Computed values

Compound; System; Functional; Remark; ¹⁷O C_Q [MHz]
a-InGaZnO₄ obtained at a quenching rate of 3 K ps⁻¹; "O atom (bonded to 2 Ga and 2 Zn; 2.34 Å from the defect) at an O vacancy (charge 0; the missing O was bonded to 1 Ga and 2 Zn; nearest metals Ga at 1.4 Å, Zn at 1.8 Å, Zn at 1.9 Å, Ga at 2.9 Å and Ga at 3.0 Å)"; HSE06 on r2SCAN geometries; "such values missed their lab check; a learned potential made the glass; the sign means little, as η is near 1"; 3.38